Calculated properties

According to DFT (PBEsol), Gd on In's site in bixbyite In2O3 in Ia-3 (C2-symmetric In site, neutral) has a distance from Gd to O (the 2 nearest O) of 2.22 Å, a stretching force constant between Gd and O (the 2 nearest O) of 6.1 eV/Å², a distance from Gd to O (the 3rd to 4th nearest O) of 2.26 Å, a stretching force constant between Gd and O (the 3rd to 4th nearest O) of 5.4 eV/Å², a distance from Gd to O (the 5th to 6th nearest O) of 2.32 Å and a stretching force constant between Gd and O (the 5th to 6th nearest O) of 3.6 eV/Å².